Calculated properties

interstitial H near the interfaces of ZrO2 on an interfacial SiO2 layer on Si(001), 2.4 Å into the amorphous ZrO2 from interface 2, the first interface of SiO2 with ZrO2, bonded to 1 O at charge +1, bonded to 2 Zr at charge -1, Fermi level at the VBM of Si, against H2 molecules by HISS (remark: one site in one model; the H stays a proton, with its electrons on the stack's own atoms; not checked against measurements) -> formation energy, charge state 0 0.60 eV
SH/H-terminated Ge(100)-(2×1) (one of each per dimer, all SH on the same side of the dimer row), band of the bend of GeH bonded to three Ge (2 modes per cell) at the reacting site after the step S-H* + MoO2Cl2 → S-MoO2Cl* + HCl, cell area 1.3 nm² by rev-vdW-DF2 (remark: the product may have lower forms) -> intensity-weighted harmonic frequency ΣI_iω_i/ΣI_i 522 1/cm
reaction Co(Me-amd)2(g) + 3/2 chd(g) → Co(s) + 13/2 C2H4(g) + 4 HCN(g), Me-amd: N,N'-dimethylacetamidinate, chd: 1,3-cyclohexadiene by RPBE//rev-vdW-DF2 (remark: this method missed its lab check, putting depositions too far uphill) -> ΔE_elec of reaction 5.43 eV, free energy change of the reaction at 200 °C, 1 bar of each gas -1.34 eV, free energy change of the reaction at 300 °C, 1 bar of each gas -2.59 eV, free energy change of the reaction at 400 °C, 1 bar of each gas -3.83 eV
α-cristobalite SiO2(101) with 4.9 single silanols per nm², C atom (in C8H23OSb2Si2; bonded to 3 H and C) of the adsorbed product of the step O-Sb(OEt)2* + Sb(SiMe3)3 → O-Sb(OEt)(Sb(SiMe3)2)* + SiMe3(OEt) (earlier: Sb(OEt)3 binds at O-H and loses OEt as EtOH), coverage 0.61 per nm² by PBEsol ΔSCF on r2SCAN+rVV10 geometries (remark: its lab check passed, but had no case like this; the product may have lower forms; less sure, as electrons probably drifted into a level that the hole pulls down) -> binding energy Eb of the carbon 1s level with respect to the vacuum level of the surface without adsorbates (calibrated to one measured line) 290.28 eV
perovskite SrZrO3 with 1 Ga for Zr and 1 Ta for Zr in 8 formula units, lowest arrangement found, stress-free, space group P-1, pseudocubic axes a ≤ b ≤ c, single domain at 0 K and fixed strain by r2SCAN+rVV10 with PBEsol's Born charges and ε∞ (remark: not checked against measurements) -> large-signal permittivity along c over ±1 MV/cm 42.7, induced polarization along c at 1 MV/cm 3.69 μC/cm², energy storage density at 1 MV/cm along c 1.76 J/cm³
a-In-Zn-O (cation ratio In:Zn = 1:3), O atom (bonded to 1 In and 3 Zn; 3.37 Å from the defect) at an O vacancy (charge 0; the missing O was bonded to 4 Zn; nearest metals Zn at 1.6 Å, Zn at 1.8 Å, Zn at 1.9 Å, Zn at 2.1 Å and Zn at 3.5 Å) by r2SCAN (remark: such values missed their lab check; a learned potential made the glass) -> ¹⁷O NMR quadrupolar coupling parameter C_Q 1.99 MHz, quadrupolar asymmetry 0.62
Al2O3 layer on the (0001) surface of GaN, Al atom (bonded to 4 O at 1.75 to 1.89 Å; 2.4 Å from the defect's centre; 2.2 Å into the amorphous Al2O3 from the interface at the Ga face (0001) of GaN) at an O vacancy with added H (charge +1; 0.7 Å into the amorphous Al2O3 from the interface at the Ga face (0001) of GaN) in a stack by PBEsol ΔSCF on HSE06 geometries (remark: atoms' shifts narrowly missed their lab check; one small model of the interface; the glass has partly ordered; the frozen core made Al's shifts 12% off in test molecules) -> XPS binding-energy shift of Al 2p from the same atom's defect-free value 0.93 eV, initial-state part of the defect-induced Al 2p BE shift (same atom, with vs. without the defect) 0.98 eV, final-state term of ΔEB(Al 2p) relative to the same atom in the defect-free model -0.05 eV
elementary step Al(CH3)2Cl* → Al(CH3)2* + Cl* over Al/Ir-terminated IrAl(110) with 3.9 Al adatoms per nm², surface cell area 1.02 nm² by harmonic transition-state theory on r2SCAN+rVV10//rev-vdW-DF2 (remark: the same calculation in rev-vdW-DF2 missed its lab check on clean surfaces' barriers; it may split as it lands; may be too fast, as any rise to the separated fragments isn't counted) -> log10 of the forward rate coefficient in s⁻¹ at 200 °C 8.9, log10 of the forward rate coefficient in s⁻¹ at 300 °C 9.7, log10 of the forward rate coefficient in s⁻¹ at 400 °C 10.2
bare, unpassivated (10-10) AlN, surface Al atom (bonded to 3 N, and to N of the adsorbate; level with the adsorbate-free surface's top heavy atom; one of 3 alike) beside the adsorbed product of the step Ti(NMe2)4 → Ti(NMe2)3* + NMe2*, adsorbed at an areal density of 1.08/nm² by r2SCAN on r2SCAN+rVV10 geometries (remark: the product may have lower forms) -> initial-state Bader charge of Al (no core hole) 2.40 e, Bader charge of Al with the core hole (hole charge included) 2.68 e, initial-state Al 2p3/2 CLS range over like atoms (max − min) 0.55 eV
cleavage of the Si-O bond of SiH2(SiH3)-OH, a cluster model of silicon, by H₂O in aqueous solution, pure water, 3 explicit water molecules added, via the associative pathway by r2SCAN-D4/SMD//B3LYP-D4 (remark: this method missed its lab check; in ωB97M-V/SMD it lies below a neighboring minimum, so is no barrier from that side) -> G_rel of the 1st TS (Si–O formation with 2-fold H transfer, 25 °C, separated reactants as reference) 75.1 kJ/mol, ΔG(separated reactants → TS2) for Si–O bond cleavage with 2 transfers of H at 25 °C 75.8 kJ/mol
germanium and cerium co-doped o-Hf0.5Zr0.5O2 (Pbcn), dopant contents 3.12% Ge and 3.12% Ce of cation sites, zero pressure, one Hf15Zr15GeCeO64 SQS by r2SCAN+rVV10 -> mean net Bader charge of Ge 2.54 e, mean net Bader charge of Hf 2.74 e, mean net Bader charge of Zr 2.70 e, mean net Bader charge of Ce 2.43 e, mean net Bader charge of O -1.35 e
(2×1)-reconstructed Si(100) carrying one Cl on every dimer atom, etch step (*Si)SiCl3 + F(g) → *Si• + SiCl3F(g) (F• breaking the last Si-Si back bond; once the site has reacted with 2 Cl2), 1.18 nm² surface cell by rev-vdW-DF2//r2SCAN+rVV10 (remark: not checked against measurements; includes the strain of a crowded layer) -> reaction energy at infinite separation of both reactants and products -6.37 eV, final-state energy before desorption, relative to the separated reactants -6.66 eV, desorption energy (E_des) of the gas-phase product 0.29 eV
amorphous In2O3, O atom (bonded to 3 In; 1.90 Å from the defect) at interstitial H (charge +1; as a hydroxyl; nearest metals In at 2.4 Å, In at 2.7 Å, In at 2.7 Å, In at 2.8 Å and In at 2.8 Å) by r2SCAN (remark: such values missed their lab check; a learned potential made the glass) -> ¹⁷O NMR quadrupolar coupling parameter C_Q 4.09 MHz, quadrupolar asymmetry 0.38
6-atom Fe cluster on the β-Si3N4(10-10) surface terminated by 4.5 NH2 and 4.5 NH per nm², lowest-energy structure found, unreacted with the surface by r2SCAN+rVV10 (remark: this method missed its lab check; may include a change of the surface itself; rests on an intact structure that is metastable against reacting with the surface) -> energy per atom to break the cluster up completely into isolated adatoms on the surface 1.65 eV, energy required to detach a single atom from the cluster onto the bare surface as an isolated adatom 2.31 eV
pristine Pd(111), surface Pd atom (bonded to 9 Pd, and to 2 C of the adsorbate; 0.3 Å above the adsorbate-free surface's top heavy atom) beside intact adsorbed Ru(EtCp)2, adsorbed at an areal density of 0.95/nm² by r2SCAN ΔSCF on r2SCAN+rVV10 geometries (remark: its lab check passed, but had no case like this; partly dissociated, with a bond stretched by over 18%) -> Pd 3d5/2 BE (vs. EF, one-point calibration to experiment) 335.65 eV, ΔBE(Pd 3d5/2) vs. the substrate peak 0.56 eV, initial-state Pd 3d5/2 chemical shift referenced to the substrate signal 0.19 eV, final-state contribution to the Pd 3d5/2 core-level shift relative to the substrate peak 0.37 eV
amorphous In-Ga oxide (In:Ga = 3:1), In atom (with a share of the trapped electrons; neighbours O at 2.15, 2.19, 2.23, 2.25 and 2.51 Å; nearest metal Ga at 2.87 Å; 5.15 Å from the defect) at interstitial H (charge -1; as a hydroxyl; nearest metals In at 2.4 Å, In at 2.6 Å, In at 2.8 Å, In at 2.8 Å and In at 3.5 Å) by r2SCAN (remark: a learned potential made the glass; it may ionize in a larger cell; metals trap two of the electrons, and in HSE06 such forms are almost never as stable as charge +1; includes a lasting rearrangement of the glass) -> s-electron gain inside the atomic sphere vs. the same atom with no defect 0.13
NH3(ad) + F(ad) → NH2(ad) + HF(ad) on Si-terminated ZrSi2(021), axes chosen so that c < a < b by rev-vdW-DF2 (remark: not checked against measurements) -> reaction energy for separately adsorbed reactants and products 0.52 eV
baddeleyite (ZrO2), Au_Zr, charge 0, spin 1/2, about C1 symmetry, nucleus: Zr with 7 O at 2.05 to 2.29 Å, 2.12 Å from the atom with the most spin by DD-PBE0 on HSE06 geometries (remark: this charge is never the stable one; the isotropic part is numerically unsure by about 3 MHz; the isotropic part lacks core polarization) -> a_iso(⁹¹Zr) 11.4 MHz
single sulfur atom on the (100) face of molybdenum by RPBE (remark: the same calculation in r2SCAN+rVV10 missed its lab check on barriers) -> lowest hopping diffusion barrier 0.830 eV
Sc/V co-substituted Pca2₁ HfO2 (Sc on 3.12% of cation sites, V on 3.12% of cation sites), no applied stress, Hf30ScVO64 quasirandom supercell (one configuration), homogeneous reversal via polar-spacer layer interchange by HSE06 on r2SCAN+rVV10 geometries (remark: another path to the same state is lower) -> calculated energy gap (at the transition state) 3.62 eV
a-In-Ga-O (cation ratio In:Ga = 2:1), O atom (bonded to 4 In; 2.80 Å from the defect) at interstitial H (charge +1; as a hydroxyl; nearest metals In at 2.5 Å, In at 2.6 Å, In at 2.7 Å, In at 2.7 Å and Ga at 3.2 Å) by r2SCAN (remark: not checked against measurements; a learned potential made the glass; without the cell's charged background, about 0.2 eV higher per unit of positive charge; with the core hole its sign may differ) -> O 1s BE shift (initial state only) vs. mean O BE of the defect-free film -0.39 eV, initial-state oxygen 1s core-electron binding energy minus that of the same atom without the defect -0.03 eV
reaction [ZnBr(H2O)5]⁺ + Br⁻ ⇌ [ZnBr2(H2O)2] + 3 H2O in aqueous solution by r2SCAN-D4/SMD//B3LYP-D4 with 12 explicit outer waters (remark: the same calculation in ωB97M-V/SMD missed its lab check; the method's mean absolute error on like measurements is 2.9 log units; a structure keeps a stray imaginary mode) -> common logarithm of the equilibrium binding constant at 25 °C 1.1
monoclinic HfO2 [P21/c], Ta_Hf-C_O associate, charge 0, spin 1/2, on the O site with 4 Hf at a mean 2.20 Å, about C1 symmetry, nucleus: O with 4 Hf at 2.14 to 2.23 Å, 2.75 Å from the atom with the most spin by r2SCAN on HSE06 geometries (remark: this charge is never the stable one) -> CQ(¹⁷O) -0.69 MHz, N↑ − N↓ in the atom's Voronoi cell 0.020 electrons
hydrogen-occupied oxygen vacancy (one H) in a-In-Ga-Zn-O, metal atomic ratio In:Ga:Zn = 3:2:1, mean over 3 sites with 2 In + 1 Ga + 1 Zn around the site by HSE06 (remark: a learned potential made the glass; not checked against measurements; in r2SCAN it would probably ionise first at some sites) -> smallest single-jump barrier for metal-bonded H to form a hydroxyl group, charge state +1 1.43 eV
R-3c α-Ga2O3 with 1.56% Sn_Ga (Sn concentration 6.5×10²⁰ cm⁻³), periodic charge-neutral doping, pristine r2SCAN lattice constants, SOC not included by r2SCAN (remark: not checked against measurements) -> ΔE_VBM (doped minus undoped, host cores aligned) -0.026 eV, valence-band-edge spectral weight after doping 98 %, atom-projected weight of Sn at the valence band edge EV 0.1 %, energy shift of the bottom of the conduction band on doping, with the cores of the host atoms lined up -0.067 eV, Bloch character retained by the conduction band edge 99 %, percentage contribution of tin to the conduction band minimum (CBM) 2.1 %
gas-phase dissociative electron attachment e⁻ + BH(tBu)2 → BH(tBu)⁻ + tBu by CCSD(T)//ωB97X-D3(BJ) (remark: not checked against measurements; a ground state's spin is unsure) -> thermochemical threshold Eth(0 K) 3.70 eV
amorphous In-Ga-Zn-O (In:Ga:Zn = 1:4:1), O atom (bonded to 3 Ga; 1.90 Å from the defect) at interstitial H (charge -1; as a hydroxyl; nearest metals Ga at 2.4 Å, Ga at 2.5 Å, Ga at 2.6 Å, Ga at 3.0 Å and In at 3.1 Å) by r2SCAN (remark: such values missed their lab check; a learned potential made the glass; metals trap two of the electrons, and in HSE06 such forms are almost never as stable as charge +1) -> ¹⁷O NMR quadrupolar coupling parameter C_Q 4.15 MHz, quadrupolar asymmetry 0.30
MgCl2(10-14) surface, ligand transfer Cl* + Hdmae → dmae* + HCl (dmae = 2-dimethylaminoethoxide), which hands dmae to a top Mg atom (originally bonded to 5 Cl), 1.56 nm² surface cell by RPBE//r2SCAN+rVV10 (remark: not checked against measurements) -> adsorption energy of the unreacted molecule (negative = exothermic) -0.34 eV, final-state energy before desorption, relative to the separated reactants 0.23 eV, net reaction energy including product desorption, relative to the separated reactants, for the lowest-energy surface form found 0.00 eV
MoC [P-6m2], Pt migration by the interstitial mechanism by r2SCAN -> Bader charge on Pt at the saddle point -0.54 e, m_Pt at the TS 0 Bohr magnetons, V_rel (saddle point) 23.5 Å3, minimum Pt-C distance at the transition state 2.04 Å, minimum Pt-Mo distance at the transition state 2.35 Å
GaAs (111)B (clean, 2x2 reconstruction), neutral Cd atom on Ga's site, 1.66 nm² surface cell by rev-vdW-DF2//r2SCAN+rVV10 (remark: r2SCAN+rVV10 missed its lab check) -> segregation energy from the sixth atomic layer to the second atomic layer, negative if favourable -0.13 eV, segregation energy to the 4th atomic layer from the 6th (negative = energetically favored) -0.10 eV
amorphous InGaZnO4 with 6.9 OH/nm², band of the Si-N stretch of NH bonded to C and Si (mixed with the rock of SiH2 bonded to N and O; one mode per cell) at the reacting site before the step O-H* + O-SiH2(NHtBu)* → (O)2SiH2* + tBuNH2 (earlier: SiH2(NHtBu)2 binds at O-H and loses NHtBu as tBuNH2), cell area 1.2 nm² by r2SCAN+rVV10 (remark: not checked against measurements; one small patch, and a learned potential made the glass) -> IR band intensity per simulation cell (electric field along the surface normal) 1.4 km/mol
freestanding Hf0.5Zr0.5O2 membrane with (001) faces and 6 cation layers, derived from the monoclinic P21/c polymorph, cations ordered in alternating Hf and Zr planes, 4 H2O per surface, in-plane cell area 27 Å² by one-shot HSE06 on r2SCAN+rVV10 orbitals and geometries (remark: not checked against measurements) -> energy measured from the monoclinic (P21/c) bulk and a reservoir of free H2O at 0 K -184.7 meV per cation